PBEsol on HSE06 bands with spin–orbit coupling run on tetragonal GaBP2 [P-4m2, no. 115], [100] axis strained uniaxially by +0.8% (remark: doubtful) finished: electron mobility parallel to the applied stress at room temperature = 937.6 cm²/Vs, Tr(μ_h)/3 at room temperature = 781.4 cm²/Vs, hole mobility along the stress direction at room temperature = 166.7 cm²/Vs, average hole mobility perpendicular to the stress at room temperature = 1089 cm²/Vs
PBEsol on HSE06 bands with spin–orbit coupling run on HfSiC2 [P3m1], +0.5% uniaxial strain along [0001] finished: electron mobility parallel to the applied stress at room temperature = 137.5 cm²/Vs, Tr(μ_h)/3 at room temperature = 44.73 cm²/Vs, hole mobility along the stress direction at room temperature = 27.43 cm²/Vs, average hole mobility perpendicular to the stress at room temperature = 53.38 cm²/Vs
PBEsol on HSE06 bands with spin–orbit coupling run on TiSi2C3 [P3m1] finished: electron mobility parallel to the applied stress at room temperature = 1.516 cm²/Vs, Tr(μ_h)/3 at room temperature = 97.02 cm²/Vs, 300 K ab-plane hole mobility μ_h = 126.8 cm²/Vs, μ_h (∥ c, 300 K) = 37.37 cm²/Vs, hole mobility along the stress direction at room temperature = 37.37 cm²/Vs, average hole mobility perpendicular to the stress at room temperature = 126.8 cm²/Vs